## polar-oriented GaN with SiO$_2$ overlayers, added F atom (bonded to 2 Ga at 2.08 to 2.13 Å with an angle of 114°; 1.4 Å into the GaN from the interface at the Ga face (0001) of GaN) at an N vacancy with added F (charge +2; 1.4 Å into the GaN from the interface at the Ga face (0001) of GaN) in a stack
DFT-HSE06 results
remark: one small model of the interface
ground-state IAO charge of F: -0.46 e

## wurtzite AlN [P63mc], Be on Al's site next to Zn on Al's site, charge -1, spin 1/2, about Cs symmetry, nucleus: N with 3 Al at 1.85 to 1.88 Å and 1 Zn at 1.98 Å, 3.36 Å from the atom with the most spin, mean of 2 alike
DFT-HSE06 results
integrated p spin density inside the atomic PAW sphere: 0.028 electrons

## Al$_3$Nb [I4/mmm], point defect $\mathrm{Co_{Nb}}$, chemical potentials bounded by the elemental phases or spontaneous vacancy formation, competing compounds not considered
RPBE on r2SCAN geometries results
remark: not checked against measurements
heat of solution of bulk cobalt at the Nb-rich limit: 1.51 eV
heat of solution of bulk cobalt at the Al-rich limit: -0.17 eV

## α-cristobalite SiO2(101) with 4.9 single silanols per nm², reaction Zn-O-H* + Zr(NMe2)4 → Zn-O-Zr(NMe2)3* + HNMe2 (next cycle's ligand exchange; following O-H* + ZnMe2 → O-ZnMe* + CH4 and then O-ZnMe* + H2O → O-Zn(OH)* + CH4; the grafted Zn is bonded to one O and one OH of the surface), 1.63 nm² cell
HSE06-D3(BJ)//r2SCAN+rVV10 results
computed pre-reaction bandgap of the thin slab with surface states included: 6.74 eV
highest occupied level of the slab relative to the vacuum level before the reaction: -8.38 eV
E$_{LUMO}$ − E$_{vac}$ of the slab before reaction: -1.64 eV
computed thin-slab E$_g$ at the TS including surface states: 4.51 eV
computed E$_{gap}$ (thin slab, incl. surface states, after reaction, any gas product removed): 4.91 eV
post-reaction HOMO level of the slab relative to E$_{vac}$ (any gaseous by-product removed): -5.77 eV

## aqueous OH⁻ attack breaking the Si-O bond of Si(OSiH$_3$)(OH)$_2$-OH (SiO$_2$ cluster model), 3 extra explicit H2O, [etchant] = 1 M, associative pathway
ωB97M-V/SMD//B3LYP-D4 results
remark: this method missed its lab check
electronic part (gas phase) of the Gibbs activation barrier at 25 °C: 29.0 kJ mol⁻¹
implicit solvation contribution to the free energy barrier at 25 °C: 22.1 kJ mol⁻¹
ΔZPE term of the free-energy barrier ΔG‡ at 25 °C: -1.5 kJ mol⁻¹
thermal enthalpy contribution to the Gibbs free energy of activation at 25 °C: -2.7 kJ mol⁻¹
entropy term (-TΔS) of the free energy barrier at 25 °C: 7.0 kJ mol⁻¹

## a-InGaZnO$_4$ functionalized with OH at 6.9 groups/nm², Si atom (in Cl2Si; bonded to 2 Cl, and to 2 O of the surface) of the adsorbed product of the step O-H* + O-SiCl3* → (O)2SiCl2* + HCl (earlier: SiCl4 binds at O-H and loses Cl as HCl), adsorbate coverage of 0.86 per nm²
r2SCAN on r2SCAN+rVV10 geometries results
remark: one small patch, and a learned potential made the glass; the surface is metastable, as it has a lower form; the product may have lower forms
Bader charge on Si in the ground state: 3.06 e
Si Bader charge (core-hole state, incl. hole charge): 2.91 e
gain in QTAIM electron population of the adsorbate due to the core hole (exaggerates the charge transfer): 0.48

## NO on Cp-precovered Mo(110) (2.3 Cp/nm²), supercell area of 1.75 nm²
r2SCAN+rVV10//rev-vdW-DF2 results
remark: the same calculation in rev-vdW-DF2 missed its lab check on clean surfaces
surface binding energy of the adsorbate, E$_b$ (negative if bound): -4.13 eV

## initially clean GaAs(110) with 6.7 adsorbed HCl molecules per nm², removal of one surface atom as GaCl(g), 1.35 nm² supercell
r2SCAN+rVV10 results
remark: not checked against measurements; a rebuilt layer, which a real surface needn't reach; an upper bound
lowest removal energy found among the sites, with any ligands supplied by the surface: 2.43 eV

## Al:ZrO$_2$, monoclinic P21/c, with 12.5% of the cations replaced by Al filling adjacent cation planes one by one perpendicular to the polar-phase a axis, and compensating vacancies on 3.12% of the O sites, no external stress, supercell composition Zr$_{28}$Al$_4$O$_{62}$
HSE06 on r2SCAN+rVV10 geometries results
remark: not checked against measurements
computed energy gap (counting any defect levels): 5.17 eV

## elementary step Ir(acac)3* → Ir(CH$_3$C(O)CC(CH$_3$)O)(acac)2* + H* on Ir(111) with 23.0 B nm⁻² preadsorbed, 1.61 nm² cell, acac: acetylacetonate
r2SCAN+rVV10//rev-vdW-DF2 results
remark: the same calculation in rev-vdW-DF2 missed its lab check on clean surfaces' barriers; the layer has a lower arrangement that the search missed; the barrier may be too high, as the path starts above the reactants' lowest state; the search may have missed a lower arrangement of the layer
forward barrier E$_a$,fwd, referenced to the adsorbed reactant: 1.61 eV
apparent activation barrier, referenced to the gas-phase reactant: -0.62 eV
ΔE$_{TS}$ relative to the clean surface (gas-phase reference for both): 1.94 eV

## bixbyite In2O3 [Ia-3], Rh on In's site, charge +1, spin 1/2, on the In site with 6 O at a mean 2.18 Å, about Ci symmetry, nucleus: In with 6 O at 2.13 to 2.27 Å, 3.34 Å from the atom with the most spin, mean of 2 alike
DFT-HSE06 results
¹¹⁵In nuclear quadrupole coupling constant: 157 MHz
η$_Q$: 0.61
spin density integrated over the atom's Voronoi cell: -0.001 electrons
l = 0 projected spin population in the atom's PAW sphere: -0.001 electrons

## gaseous Ni(CO)2(CNMe), name: dicarbonyl(methyl isocyanide)nickel
binary-encounter-Bethe (BEB) theory on Hartree-Fock orbitals with an ωB97M-V threshold results
remark: not checked against measurements; its ionization threshold is unsure
k$_{ion}$ (Maxwellian electrons, k$_{BT}$ = 2 eV): 4.3e-16 m³/s
k$_{ion}$ (Maxwellian electrons, k$_{BT}$ = 3 eV): 2.6e-15 m³/s

## Cu$_2$LaSi$_2$ [I4/mmm], Fuchs–Sondheimer p = 0, no grain-boundary scattering, averaged over orientations
RPBE + a Boltzmann size-effect model results
remark: not checked against measurements; its bulk resistivity comes from a calculation that missed its lab check
295 K resistivity of a square nanowire, 5 nm × 5 nm cross-section: 43.7 μΩ·cm
295 K resistivity of a square nanowire, 10 nm × 10 nm cross-section: 27.9 μΩ·cm
295 K resistivity of a square nanowire, 20 nm × 20 nm cross-section: 19.9 μΩ·cm
295 K resistivity of a square nanowire, 50 nm × 50 nm cross-section: 15.2 μΩ·cm

## luzonite Ga$_{0.75}$Al$_{0.25}$As, point defect $\mathrm{Sb_{Ga}}$, chemically ordered alloy
DFT-HSE06 results
maximum stable charge state: 2 e
minimum stable charge state: 0.00 e

## SiH2I2 adsorbed on Si-terminated PtSi(011) (axes b < a < c) precovered with 4.4 PF3 per nm², supercell area of 1.58 nm²
optB88-vdW//rev-vdW-DF2 results
remark: the same calculation in rev-vdW-DF2 missed its lab check on clean surfaces; the layer has a lower arrangement that the search missed; the search may have missed a lower arrangement of the layer
surface binding energy of the adsorbate, E$_b$ (negative if bound): -0.72 eV

## Rh [Fm$\bar{3}$m], random distribution of Ti on the Rh sublattice, defect-to-lattice-site ratio 2.9:100, frozen ions, orientationally averaged
LDA + Kubo-Greenwood on PBEsol geometries results
ρ$_0$: 7.9 μΩ·cm
residual electrical resistivity normalized by defect concentration: 2.7 μΩ cm per % of sites

## Si-doped wurtzite AlN with Si on 6.25% of cation sites and charge-compensating vacancies on 2.08% of cation sites, film orientation (0001), -2% biaxial strain, single quasi-random Al$_{44}$Si$_3$N$_{48}$ supercell, lowest unconstrained path located for switching 48 formula units
DFT (LDA) results
remark: not checked against measurements
ferroelectric switching barrier: 81.8 meV per formula unit

## bottom Mo(110) / wurtzite Al$_{0.67}$Sc$_{0.33}$N (0001) / top Al(111) capacitor at short circuit, 8 cation planes thick, ordered alloy with zigzag chains of the rarer cation, bcc Mo and fcc Al strained to fit the film, abrupt single-domain model, polarized toward the top interface, at the interface that the polarization points toward
r2SCAN+rVV10 results
remark: not checked against measurements
areal density of Al(film)–Al(electrode) contacts: 3.6 per nm²
nearest film aluminum to electrode aluminum distance: 2.73 angstrom
mean Al–Al contact length across the film/electrode interface: 2.73 angstrom
number of contacts from film Sc to electrode Al, normalized by interface area: 10.9 per nm²
shortest distance from a film scandium atom to an electrode aluminum atom: 3.07 angstrom
average length of interfacial contacts between Sc atoms of the film and Al atoms of the electrode: 3.12 angstrom

## wet-etch step in which aqueous OH⁻ breaks the Zn-S bond of the ZnS cluster model Zn(OH)(H$_2$O)$_2$-SH, microsolvated by 3 additional H2O, c(etchant) = 1 mol/L, bond hydrolysis
B3LYP-D4/C-PCM results
remark: this method missed its lab check; the metal has fewer neighbors than in many solids, so may react far more easily than its film; the metal may hold too few waters; ωB97M-V's barriers on metals are below measured ones
increase in Gibbs energy at 25 °C across the pair of points setting the barrier in ωB97M-V: 63.2 kJ mol⁻¹

## fluorinated monoclinic HfO2(-111), with 18.3 F per nm², one impact of a neutral 25 eV Ar atom, incident at 30° from the normal, on a line that passes 1.02 Å from F 1.2 Å above the top and 1.97 Å from F 1.0 Å above the top, slab at 0 K, at the moment of the greatest force on the projectile
r2SCAN molecular dynamics results
remark: one trajectory, not a mean
force experienced by the projectile: 20.6 eV/Å
projectile–F nearest-neighbor distance: 1.69 angstrom
projectile depth coordinate measured from the host's highest atom (positive into the solid): -2.38 angstrom

## Ta2N [P-3m1], free-standing 1.96 nm thick (0001) film, 12 atomic layers, both faces Ta-terminated and cut 1.26 Å above the next N layer, 300 K, current along [11-20]
DFT-r2SCAN results
remark: not checked against measurements
width-normalized ballistic conductance: 14.8 G₀/nm
ballistic electrical conductance divided by cross-section area: 0.586 ×10¹⁵ S/m²
ballistic conductance per area normalized to the bulk value: 0.833
conductivity relative to bulk at the same constant relaxation time: 0.592

## amorphous InZnO_x (In/Zn = 2/1), H atom (of a hydroxyl; nearest O at 1.027 and 1.55 Å; its O has In at 2.20 Å (which has 5 O), In at 2.32 Å (6 O), In at 2.41 Å (6 O)) at an O vacancy holding two H (charge +2; as one H on metal and a hydroxyl; the missing O was bonded to 2 In and 2 Zn; nearest metals Zn at 2.2 Å, In at 2.2 Å, Zn at 2.3 Å, In at 2.6 Å and In at 2.9 Å)
DFT-r2SCAN results
remark: such values missed their lab check, which had only other elements; a learned potential made the glass; includes a lasting rearrangement of the glass
quadrupolar coupling C_Q(²H): 0.139 MHz
asymmetry parameter η of the electric field gradient tensor: 0.10

## Al$_2$O$_3$/GaN(0001) interface, Ga atom (bonded to 1 H at 1.65 Å and 3 N at 1.93 to 1.95 Å; bonded to the added H; 0.9 Å into the GaN from the interface at the Ga face (0001) of GaN) at an O vacancy with added H (charge +1; 0.7 Å into the amorphous Al2O3 from the interface at the Ga face (0001) of GaN) in a stack
r2SCAN ΔSCF on HSE06 geometries results
remark: atoms' shifts narrowly missed their lab check; one small model of the interface; the glass has partly ordered
Ga 2p CLS vs. the same atom with the defect absent: 0.42 eV

## amorphous InGaO_x (In/Ga = 2/1), In atom (bonded to 6 O; to 5 O without the defect; 2.53 Å from the defect) at interstitial H (charge +1; as a hydroxyl; nearest metals In at 2.5 Å, In at 2.5 Å, In at 2.8 Å, In at 3.0 Å and In at 3.1 Å)
LAK on r2SCAN geometries results
remark: such values missed their lab check, which had only other elements; a learned potential made the glass
C_Q (e²qQ/h) of ¹¹⁵In: 282 MHz

## MFM capacitor at 0 V (ferroelectric: Pca21 Hf$_{0.5}$Zr$_{0.5}$O$_2$ (111), both electrodes: Rh (111)), fcc rhodium strained onto a cation-ordered film of 10 cation planes, sharp-interface monodomain model, polarization relative to the cubic CaF₂-type structure, first plane at the tail of the polarization vector
r2SCAN+rVV10 results
remark: not checked against measurements
out-of-plane polar cation–anion displacement in cation layer 7: 0.17 angstrom
out-of-plane polar cation–anion displacement in cation layer 8: 0.17 angstrom
out-of-plane polar cation–anion displacement in cation layer 9: 0.17 angstrom
out-of-plane polar cation–anion displacement in cation layer 10: 0.23 angstrom

## amorphous InZnO_x (In/Zn = 1/2), O atom (bonded to 2 In and 2 Zn; 3.01 Å from the defect) at interstitial H (charge -1; as H on metal; nearest metals Zn at 1.6 Å, Zn at 1.7 Å, Zn at 3.2 Å, Zn at 3.2 Å and Zn at 3.2 Å)
DFT-r2SCAN results
remark: such values missed their lab check; a learned potential made the glass; usually not the lowest form at this charge
¹⁷O quadrupolar coupling constant C_Q: -1.98 MHz
asymmetry parameter η of the electric field gradient tensor: 0.49

## beta-N$_4$Si$_3$, $\mathrm{Hf_{Si}}$-$\mathrm{C_{Si}}$ pair, total magnetic moment 1 μB for q = -1 and 0 μB for q = -2
HISS results
remark: it has rearranged away from the named sites; one vibration describes it poorly; such values missed their lab check
Huang–Rhys factor S for relaxation in charge state -1 from the geometry of charge state -2: 43
effective phonon energy at charge -1, -1/-2 configuration coordinate: 76 meV
Huang–Rhys factor S for relaxation in charge state -2 from the geometry of charge state -1: 32
effective phonon energy at charge -2, -1/-2 configuration coordinate: 55 meV

## monoclinic (P21/c) ZrO2 with Tm on 6.25% of the cation sites and compensating vacancies on 1.56% of the O sites, stress-free, one quasi-random Zr30Tm2O63 cell
HSE06 on r2SCAN+rVV10 geometries results
remark: not checked against measurements; 4f levels left out
HOMO energy relative to the polar Pca2_1 phase, anion-aligned: -0.01 eV
conduction band minimum relative to that of the polar Pca21 phase (aligned at the anions): 0.16 eV

## BP (F-43m) with 6.25% of the B atoms replaced by C (2.7×10²¹ cm⁻³), periodic neutral impurities, r2SCAN lattice of the undoped host
DFT-r2SCAN results
remark: the same calculation in HSE06 missed its lab check
[m$_{opt}$(SOC) − m$_{opt}$(no SOC)]/m$_{opt}$(no SOC) for the rigid-band pristine host with the same number of electrons: 0.0 %

## Si$_{0.5}$Ge$_{0.5}$(100) passivated with OH on the Si end and H on the Ge end of every dimer, switching sides from one dimer to the next in the row, F atom (in C5H2F6O2; bonded to C; one of 6 alike) of reacted hexafluoroacetylacetone (enol) (inserted into a surface Ge-Si bond), adsorbate coverage of 0.82 per nm²
r2SCAN ΔSCF on r2SCAN+rVV10 geometries results
remark: not checked against measurements; one random arrangement of the alloy; other products may be lower
F 1s binding energy shift with respect to F bonded to C in Hhfac vapor, average of 6 like atoms: -2.08 eV
initial-state part of the F 1s shift (relative to F bonded to C in gaseous Hhfac, a mean over 6 such atoms): -1.00 eV
final-state (screening) part of the F 1s shift (relative to F bonded to C in gaseous Hhfac, a mean over 6 such atoms): -1.08 eV

## gas-phase insertion Co(tmeda)Cl2 + SiF2 → Co(SiClF2)(tmeda)Cl, tmeda: tetramethylethylenediamine
ωB97X-D3(BJ) results
Δ$_r$S(298 K, 1 bar): -173.4 J/(mol K)
ZPE contribution to the enthalpy of reaction: 7.4 kJ mol⁻¹

## MoO$_2$Cl on the Si-terminated (110) surface of Mo$_3$Si precovered with 8.9 O/nm², supercell area of 1.35 nm²
rev-vdW-DF2 results
remark: the surface itself rearranges; the layer rearranges into a higher form than its reference, and a lower one may exist; the layer has a lower arrangement that the search missed
minimum bond length from adsorbed-species molybdenum to surface silicon: 2.42 angstrom
shortest bond between an Mo atom of the adsorbate and an Mo atom of the surface: 2.82 angstrom
minimum bond length from adsorbed-species oxygen to surface silicon: 1.70 angstrom
minimum bond length from adsorbed-species oxygen to surface molybdenum: 2.20 angstrom
Mo–Cl bond distance in the adsorbate: 2.33 angstrom
maximum Mo–O bond distance in the adsorbate: 1.98 angstrom